- (110) Rb3BrI2 surface (P4/mmm), t_film = 9.1 Å: RPBE+D3 electron affinity 1.5 eV
- Ga3AlN4 (P3m1), (11-20) surface, 4.8 Å film: PBE electron affinity 4.2 eV
- PbHgSe2 (R3m), 2D sheet, number of layers: 1: rev-vdW-DF2 (remark: doubtful) electron affinity 5.6 eV
- Bi3SbTe6 (Cm), 2D sheet, number of layers: 1: r²SCAN+D3(BJ)-ATM electron affinity 4.2 eV
- Y2O3 (R-3c), (0001) surface, 10.1 Å film: LDA electron affinity 0.8 eV; vs experimental value: Y2O3 (Ia-3): electron affinity = 1.84 eV
- (100) NbVO5 surface (Pmn2_1), t_film = 9.3 Å: PBE electron affinity 5.1 eV
- (11-20) Al2NP surface (R3m), t_film = 6.9 Å: PBEsol electron affinity 3.9 eV
- (10-10) MgZnO2 surface (R-3m), t_film = 5.3 Å: PBE+D3 electron affinity 4.0 eV